| Formula | Space group | System | Functional | Result |
|---|---|---|---|---|
| Ni3CuAl2 | Cmmm | - | PBEsol | DOS near EF (about ±0.2 eV) 0.450 states/eV per atom; Voigt–Reuss–Hill shear modulus 75.86 GPa; Young's modulus (Voigt–Reuss–Hill average) 199.5 GPa; νH 0.315; longitudinal wave speed cL in a polycrystal 6.281 km/s; speed of sound (shear waves, polycrystal) 3.264 km/s |
| CaLaS2 | - | (110) film, about 12 Å thick ({100} on the underlying cubic axes), with Mg for the outermost Ca | MS0 | DOS near EF (about ±0.2 eV) 0.390 states/eV per atom |
| MgSc4Al5 intermetallic | P4/mmm | - | PBEsol | DOS near EF (about ±0.2 eV) 0.573 states/eV per atom |
| Mn3Ni | P63/mmc | (0001) surface, 7.8 Å film | mBEEF | DOS near EF (about ±0.2 eV) 0.857 states/eV per atom |